DFT (PBEsol) predicts that rhombohedral Bi1 Ca2 I1 O6 [#146] has a directional harmonic mean hole mass ⟨1/mh*⟩⁻¹ of 0.320 mₑ, a G_VRH of 31.03 GPa, a VRH-averaged elastic modulus E of 82.06 GPa, a C11 of 144.8 GPa and a C12 of 70.72 GPa.
rVV10 predicts that trigonal Hf1 S5 Se1 Zr2 [#156] has a directional harmonic mean hole mass ⟨1/mh*⟩⁻¹ of 0.317 mₑ, a G_VRH of 24.24 GPa, a VRH-averaged elastic modulus E of 60.12 GPa, a C11 of 129.3 GPa and a C12 of 27.11 GPa.